First-principles data

Hf-substituted perovskite SrTiO3 (1 Hf on Ti sites per 4 formula units) (P1 film in (001) orientation, strained +2% along both in-plane directions, a ≤ b in the pseudocubic basis) was studied in PBEsol on r²SCAN+rVV10 geometries (remark: not checked against measurements; for one orientation of the dopants), where its mean Ti Born charge Z* parallel to a equals 5.91 e, its mean Ti BEC along b equals 5.91 e, its mean cc component of the Born effective charge tensor of Ti equals 6.65 e, its mean O Born charge Z* parallel to a equals -2.86 e, its mean O BEC along b equals -2.87 e and its mean cc component of the Born effective charge tensor of O equals -3.03 e.
an anatase cell of 8 TiO2 units in which lanthanum replaces 2 of the titanium atoms and 1 oxygen atom is missing (energetically preferred among sampled configurations, mechanically free, P1 structure, axes a ≤ b of the anatase parent cell) was studied in PBEsol on r²SCAN+rVV10 geometries (remark: not checked against measurements; the anatase cell is probably only metastable; the anatase cell is partly reconstructed), where its mean Ti Born charge Z* parallel to a equals 5.43 e, its mean Ti BEC along b equals 4.78 e, its mean cc component of the Born effective charge tensor of Ti equals 4.70 e, its mean La Born charge Z* parallel to a equals 4.63 e, its mean La BEC along b equals 4.25 e and its mean cc component of the Born effective charge tensor of La equals 4.76 e.
rutile TiO2 with 4 Ti replaced by Si in a supercell of 8 formula units (one quasirandom arrangement, vanishing stress tensor, sp. gr. Cm, ideal rutile crystal axes labeled so that a ≤ b) was studied in PBEsol on r²SCAN+rVV10 geometries (remark: not checked against measurements), where its mean Ti Born charge Z* parallel to a equals 5.23 e, its mean Ti BEC along b equals 5.23 e, its mean cc component of the Born effective charge tensor of Ti equals 6.58 e, its mean Si Born charge Z* parallel to a equals 4.40 e, its mean Si BEC along b equals 4.40 e and its mean cc component of the Born effective charge tensor of Si equals 4.65 e.
Within PBEsol on r²SCAN+rVV10 geometries, Zr-substituted perovskite SrTiO3 (1 Zr on Ti sites per 4 formula units) ((001) epilayer on SrMoO3 with no strain relaxation, space group P1, pseudocubic axes chosen so that a ≤ b) (remark: not checked against measurements; for one orientation of the dopants) is found to have a mean Ti Born charge Z* parallel to a of 6.45 e, a mean Ti BEC along b of 6.46 e, a mean cc component of the Born effective charge tensor of Ti of 6.29 e, a mean O Born charge Z* parallel to a of -2.99 e, a mean O BEC along b of -2.99 e and a mean cc component of the Born effective charge tensor of O of -2.98 e.
Within PBEsol on r²SCAN+rVV10 geometries, rutile TiO2 with 2 Sc_Ti and 2 Li_i per 8-f.u. cell (lowest-energy arrangement identified, zero stress, space group C2, ideal rutile cell setting with a ≤ b) (remark: not checked against measurements) is found to have a mean Ti Born charge Z* parallel to a of 5.20 e, a mean Ti BEC along b of 5.55 e, a mean cc component of the Born effective charge tensor of Ti of 6.40 e, a mean Sc Born charge Z* parallel to a of 4.17 e, a mean Sc BEC along b of 4.16 e and a mean cc component of the Born effective charge tensor of Sc of 5.03 e.
Within PBEsol on r²SCAN+rVV10 geometries, a superlattice built from repeated rutile TiO2/SnO2 (100) bilayers (P2 structure, 3/1 cation layers per period, no external stress, axes as in undistorted rutile) (remark: not checked against measurements) is found to have a mean Ti Born charge Z* parallel to a of 5.45 e, a mean Ti BEC along b of 5.93 e, a mean cc component of the Born effective charge tensor of Ti of 7.54 e, a mean Sn Born charge Z* parallel to a of 5.84 e, a mean Sn BEC along b of 4.96 e and a mean cc component of the Born effective charge tensor of Sn of 4.33 e.
anatase TiO2 with 2 Ga for Ti and 2 Ta for Ti in 8 formula units (lowest arrangement found, stress-free, space group C2/m, the ideal anatase cell's axes a ≤ b) was studied in PBEsol on r²SCAN+rVV10 geometries (remark: not checked against measurements), where its mean Ti Born charge Z* parallel to a equals 6.60 e, its mean Ti BEC along b equals 6.39 e, its mean cc component of the Born effective charge tensor of Ti equals 4.97 e, its mean Ga Born charge Z* parallel to a equals 3.80 e, its mean Ga BEC along b equals 3.98 e and its mean cc component of the Born effective charge tensor of Ga equals 3.98 e.
Ga/Ta co-substituted anatase TiO2 with 1 Ga and 1 Ta on the Ti sublattice per 16 f.u. (energetically preferred among the configurations studied, free of stress, space group No. 25 (Pmm2), a ≤ b (ideal anatase host axes)) was studied in PBEsol on r²SCAN+rVV10 geometries (remark: not checked against measurements), where its mean Ti Born charge Z* parallel to a equals 6.43 e, its mean Ti BEC along b equals 6.49 e, its mean cc component of the Born effective charge tensor of Ti equals 5.57 e, its mean Ga Born charge Z* parallel to a equals 3.98 e, its mean Ga BEC along b equals 3.87 e and its mean cc component of the Born effective charge tensor of Ga equals 3.96 e.
anatase TiO2 with 4 interstitial H and 1 Ti vacancy in 16 formula units (most stable of the configurations tested, unstressed P-4 structure, axes as in ideal anatase with a ≤ b) was studied in PBEsol on r²SCAN+rVV10 geometries (remark: not checked against measurements), where its mean Ti Born charge Z* parallel to a equals 6.50 e, its mean Ti BEC along b equals 6.50 e, its mean cc component of the Born effective charge tensor of Ti equals 5.44 e, its mean O Born charge Z* parallel to a equals -3.16 e, its mean O BEC along b equals -3.16 e and its mean cc component of the Born effective charge tensor of O equals -2.62 e.
Within PBEsol on r²SCAN+rVV10 geometries, rutile TiO2 with 1 La for Ti and 1 interstitial H in 8 formula units (lowest arrangement found, stress-free, space group P1, the ideal rutile cell's axes a ≤ b) (remark: not checked against measurements; the rutile cell is partly reconstructed) is found to have a mean Ti Born charge Z* parallel to a of 5.12 e, a mean Ti BEC along b of 5.27 e, a mean cc component of the Born effective charge tensor of Ti of 6.37 e, a mean La Born charge Z* parallel to a of 4.04 e, a mean La BEC along b of 4.44 e and a mean cc component of the Born effective charge tensor of La of 5.10 e.
Al-doped anatase TiO2 with 2 Al on the Ti sublattice and 2 Li at interstitial sites per 8 f.u. (most stable of the configurations tested, unstressed P-4m2 structure, axes as in ideal anatase with a ≤ b) was studied in PBEsol on r²SCAN+rVV10 geometries (remark: not checked against measurements), where its mean Ti Born charge Z* parallel to a equals 6.64 e, its mean Ti BEC along b equals 6.64 e, its mean cc component of the Born effective charge tensor of Ti equals 4.95 e, its mean Al Born charge Z* parallel to a equals 2.80 e, its mean Al BEC along b equals 2.80 e and its mean cc component of the Born effective charge tensor of Al equals 3.76 e.
Within PBEsol on r²SCAN+rVV10 geometries, Zr-substituted perovskite SrTiO3 (1 Zr on Ti sites per 4 formula units) (P4 film in (001) orientation, strained -2% along both in-plane directions, a ≤ b in the pseudocubic basis) (remark: not checked against measurements; for one orientation of the dopants) is found to have a mean Ti Born charge Z* parallel to a of 6.94 e, a mean Ti BEC along b of 6.94 e, a mean cc component of the Born effective charge tensor of Ti of 5.87 e, a mean O Born charge Z* parallel to a of -3.10 e, a mean O BEC along b of -3.10 e and a mean cc component of the Born effective charge tensor of O of -2.88 e.
an anatase cell of 16 TiO2 units with 4 of its Ti sites occupied by Ta and 1 left vacant (most stable of the configurations tested, unstressed P-4m2 structure, axes as in ideal anatase with a ≤ b) was studied in PBEsol on r²SCAN+rVV10 geometries (remark: not checked against measurements), where its mean Ti Born charge Z* parallel to a equals 6.29 e, its mean Ti BEC along b equals 6.29 e, its mean cc component of the Born effective charge tensor of Ti equals 5.64 e, its mean Ta Born charge Z* parallel to a equals 7.71 e, its mean Ta BEC along b equals 7.71 e and its mean cc component of the Born effective charge tensor of Ta equals 6.27 e.
Within PBEsol on r²SCAN+rVV10 geometries, an anatase cell of 16 TiO2 units in which aluminum replaces 2 of the titanium atoms and 1 oxygen atom is missing (stress-free P1 structure, one SQS configuration, indexed on the ideal anatase cell with a ≤ b) (remark: not checked against measurements) is found to have a mean Ti Born charge Z* parallel to a of 6.25 e, a mean Ti BEC along b of 5.92 e, a mean cc component of the Born effective charge tensor of Ti of 5.41 e, a mean Al Born charge Z* parallel to a of 3.69 e, a mean Al BEC along b of 3.12 e and a mean cc component of the Born effective charge tensor of Al of 3.49 e.
Within PBEsol on r²SCAN+rVV10 geometries, anatase TiO2 with 1 Er for Ti and 1 F for O in 8 formula units (lowest arrangement found, stress-free, space group Cmm2, the ideal anatase cell's axes a ≤ b) (remark: not checked against measurements) is found to have a mean Ti Born charge Z* parallel to a of 6.10 e, a mean Ti BEC along b of 6.47 e, a mean cc component of the Born effective charge tensor of Ti of 5.54 e, a mean Er Born charge Z* parallel to a of 3.55 e, a mean Er BEC along b of 4.27 e and a mean cc component of the Born effective charge tensor of Er of 4.27 e.
Within PBEsol on r²SCAN+rVV10 geometries, rutile TiO2 with 1 Ti replaced by Si in a supercell of 8 formula units (pseudomorphic (110) film on MoO2, Cm symmetry, referred to the ideal rutile axes with a ≤ b) (remark: not checked against measurements; for one orientation of the dopants) is found to have a mean Ti Born charge Z* parallel to a of 5.30 e, a mean Ti BEC along b of 5.30 e, a mean cc component of the Born effective charge tensor of Ti of 7.15 e, a mean Si Born charge Z* parallel to a of 4.04 e, a mean Si BEC along b of 4.04 e and a mean cc component of the Born effective charge tensor of Si of 5.25 e.
Within PBEsol on r²SCAN+rVV10 geometries, Be-doped anatase TiO2 with 1 Be on the Ti sublattice and 2 H at interstitial sites per 8 f.u. (energetically preferred among sampled configurations, mechanically free, P1 structure, axes a ≤ b of the anatase parent cell) (remark: not checked against measurements) is found to have a mean Ti Born charge Z* parallel to a of 6.30 e, a mean Ti BEC along b of 5.82 e, a mean cc component of the Born effective charge tensor of Ti of 5.31 e, a mean Be Born charge Z* parallel to a of 2.56 e, a mean Be BEC along b of 2.09 e and a mean cc component of the Born effective charge tensor of Be of 2.37 e.
Within PBEsol on r²SCAN+rVV10 geometries, Zr-substituted perovskite CaTiO3 (6 Zr on Ti sites per 8 formula units) (one SQS supercell relaxed to zero stress, P21 symmetry, pseudocubic a ≤ b ≤ c) (remark: not checked against measurements) is found to have a mean Ti Born charge Z* parallel to a of 6.00 e, a mean Ti BEC along b of 5.84 e, a mean cc component of the Born effective charge tensor of Ti of 5.40 e, a mean O Born charge Z* parallel to a of -2.82 e, a mean O BEC along b of -2.80 e and a mean cc component of the Born effective charge tensor of O of -2.68 e.
Within PBEsol on r²SCAN+rVV10 geometries, rutile-phase TiO2 containing 1 Sc and 1 Ta in place of Ti atoms per 8 formula units (lowest-energy arrangement identified, zero stress, space group Cm (No. 8), axes of the ideal rutile cell with a ≤ b) (remark: not checked against measurements; functionals give different space groups) is found to have a mean Ti Born charge Z* parallel to a of 6.04 e, a mean Ti BEC along b of 6.04 e, a mean cc component of the Born effective charge tensor of Ti of 7.08 e, a mean Sc Born charge Z* parallel to a of 4.38 e, a mean Sc BEC along b of 4.38 e and a mean cc component of the Born effective charge tensor of Sc of 5.44 e.
rutile TiO2 with 3 Ti replaced by Ge in a supercell of 8 formula units (one quasi-random cell, stress-free, space group C2/m, the ideal rutile cell's axes a ≤ b) was studied in PBEsol on r²SCAN+rVV10 geometries (remark: not checked against measurements), where its mean Ti Born charge Z* parallel to a equals 5.80 e, its mean Ti BEC along b equals 5.80 e, its mean cc component of the Born effective charge tensor of Ti equals 6.93 e, its mean Ge Born charge Z* parallel to a equals 4.62 e, its mean Ge BEC along b equals 4.62 e and its mean cc component of the Born effective charge tensor of Ge equals 5.06 e.
Within PBEsol on r²SCAN+rVV10 geometries, anatase TiO2:Al (4 Al replacing Ti, 2 O vacancies, 12-formula-unit cell) (stress-free P1 structure, one SQS configuration, indexed on the ideal anatase cell with a ≤ b) (remark: not checked against measurements) is found to have a mean Ti Born charge Z* parallel to a of 5.02 e, a mean Ti BEC along b of 4.60 e, a mean cc component of the Born effective charge tensor of Ti of 4.78 e, a mean Al Born charge Z* parallel to a of 3.53 e, a mean Al BEC along b of 2.73 e and a mean cc component of the Born effective charge tensor of Al of 3.58 e.
Within PBEsol on r²SCAN+rVV10 geometries, r-TiO2 (rutile phase) (C2/c film in (111) orientation, epitaxial strain η = +0.5%, ideal rutile axes labeled so that a ≤ b) (remark: not checked against measurements; its symmetry isn't settled) is found to have a mean Ti Born charge Z* parallel to a of 6.22 e, a mean Ti BEC along b of 6.22 e, a mean cc component of the Born effective charge tensor of Ti of 7.66 e, a mean O Born charge Z* parallel to a of -3.11 e, a mean O BEC along b of -3.11 e and a mean cc component of the Born effective charge tensor of O of -3.83 e.
Within PBEsol on r²SCAN+rVV10 geometries, Sc-doped rutile TiO2 (3 Sc on Ti sites and 1 on interstitial sites per 12 f.u.) (lowest-energy arrangement identified, zero stress, space group P1, ideal rutile cell setting with a ≤ b) (remark: not checked against measurements; the rutile cell can't hold a distortion that may lower it) is found to have a mean Ti Born charge Z* parallel to a of 5.07 e, a mean Ti BEC along b of 5.58 e, a mean cc component of the Born effective charge tensor of Ti of 6.23 e, a mean Sc Born charge Z* parallel to a of 3.94 e, a mean Sc BEC along b of 4.10 e and a mean cc component of the Born effective charge tensor of Sc of 4.82 e.
Within PBEsol on r²SCAN+rVV10 geometries, Ruddlesden-Popper Sr3Ti2O7 with 2 Sn for Ti in 2 formula units (lowest arrangement found, stress-free, space group P21/m, the ideal Ruddlesden-Popper cell's axes a ≤ b) (remark: not checked against measurements) is found to have a mean Ti Born charge Z* parallel to a of 5.91 e, a mean Ti BEC along b of 5.91 e, a mean cc component of the Born effective charge tensor of Ti of 5.50 e, a mean O Born charge Z* parallel to a of -2.61 e, a mean O BEC along b of -2.61 e and a mean cc component of the Born effective charge tensor of O of -2.51 e.
anatase TiO2:Y,Cl (1 Y replacing Ti, 1 Cl replacing O, 16-formula-unit cell) (lowest-energy configuration found, zero stress, space group Pm, axes of the ideal anatase cell with a ≤ b) was studied in PBEsol on r²SCAN+rVV10 geometries (remark: not checked against measurements), where its mean Ti Born charge Z* parallel to a equals 6.15 e, its mean Ti BEC along b equals 6.09 e, its mean cc component of the Born effective charge tensor of Ti equals 5.59 e, its mean Y Born charge Z* parallel to a equals 4.63 e, its mean Y BEC along b equals 3.94 e and its mean cc component of the Born effective charge tensor of Y equals 4.23 e.
Within PBEsol on r²SCAN+rVV10 geometries, anatase TiO2 with 1 Al for Ti and 1 F for O in 8 formula units (lowest arrangement found, stress-free, space group Cm, the ideal anatase cell's axes a ≤ b) (remark: not checked against measurements) is found to have a mean Ti Born charge Z* parallel to a of 6.09 e, a mean Ti BEC along b of 6.36 e, a mean cc component of the Born effective charge tensor of Ti of 5.32 e, a mean Al Born charge Z* parallel to a of 3.33 e, a mean Al BEC along b of 3.67 e and a mean cc component of the Born effective charge tensor of Al of 3.71 e.
Ba-substituted perovskite SrTiO3 (1 Ba on Sr sites per 4 formula units) (P4mm phase, (001) film, biaxial strain of -1%, a ≤ b in pseudocubic notation) was studied in PBEsol on r²SCAN+rVV10 geometries (remark: not checked against measurements; for one orientation of the dopants), where its mean Ti Born charge Z* parallel to a equals 7.21 e, its mean Ti BEC along b equals 7.21 e, its mean cc component of the Born effective charge tensor of Ti equals 6.28 e, its mean O Born charge Z* parallel to a equals -3.27 e, its mean O BEC along b equals -3.27 e and its mean cc component of the Born effective charge tensor of O equals -2.98 e.
Within PBEsol on r²SCAN+rVV10 geometries, rutile TiO2 with 3 Ti replaced by Zr in a supercell of 8 formula units (one quasirandom arrangement, vanishing stress tensor, sp. gr. Cm, ideal rutile crystal axes labeled so that a ≤ b) (remark: not checked against measurements) is found to have a mean Ti Born charge Z* parallel to a of 5.78 e, a mean Ti BEC along b of 5.68 e, a mean cc component of the Born effective charge tensor of Ti of 7.07 e, a mean Zr Born charge Z* parallel to a of 5.76 e, a mean Zr BEC along b of 5.79 e and a mean cc component of the Born effective charge tensor of Zr of 6.95 e.
Within PBEsol on r²SCAN+rVV10 geometries, rutile TiO2 with 1 Al for Ti and 1 Ta for Ti in 8 formula units (lowest arrangement found, (110) film clamped to the lattice of RuO2, space group Cm, the ideal rutile cell's axes a ≤ b) (remark: not checked against measurements; for one orientation of the dopants) is found to have a mean Ti Born charge Z* parallel to a of 5.95 e, a mean Ti BEC along b of 5.95 e, a mean cc component of the Born effective charge tensor of Ti of 6.66 e, a mean Al Born charge Z* parallel to a of 3.69 e, a mean Al BEC along b of 3.69 e and a mean cc component of the Born effective charge tensor of Al of 4.21 e.
Within PBEsol on r²SCAN+rVV10 geometries, Ba-substituted perovskite SrTiO3 (3 Ba on Sr sites per 4 formula units) (lowest arrangement found, (111) film at -2% biaxial strain, space group Pm, pseudocubic axes a ≤ b ≤ c) (remark: not checked against measurements; for one orientation of the dopants) is found to have a mean Ti Born charge Z* parallel to a of 6.80 e, a mean Ti BEC along b of 6.75 e, a mean cc component of the Born effective charge tensor of Ti of 6.75 e, a mean O Born charge Z* parallel to a of -3.18 e, a mean O BEC along b of -3.17 e and a mean cc component of the Born effective charge tensor of O of -3.17 e.
rutile TiO2 ((111) film strained 25% of the way to the lattice of IrO2, space group C2/m, the ideal rutile cell's axes a ≤ b) was studied in PBEsol on r²SCAN+rVV10 geometries (remark: not checked against measurements; its symmetry isn't settled), where its mean Ti Born charge Z* parallel to a equals 6.28 e, its mean Ti BEC along b equals 6.28 e, its mean cc component of the Born effective charge tensor of Ti equals 7.61 e, its mean O Born charge Z* parallel to a equals -3.14 e, its mean O BEC along b equals -3.14 e and its mean cc component of the Born effective charge tensor of O equals -3.81 e.
Within PBEsol on r²SCAN+rVV10 geometries, a superlattice built from repeated rutile TiO2/ZrO2 (100) bilayers (P2 structure, 5/1 cation layers per period, no external stress, axes as in undistorted rutile) (remark: not checked against measurements; the rutile cell can't hold a distortion that may lower it) is found to have a mean Ti Born charge Z* parallel to a of 6.00 e, a mean Ti BEC along b of 6.25 e, a mean cc component of the Born effective charge tensor of Ti of 7.40 e, a mean Zr Born charge Z* parallel to a of 7.00 e, a mean Zr BEC along b of 5.89 e and a mean cc component of the Born effective charge tensor of Zr of 6.38 e.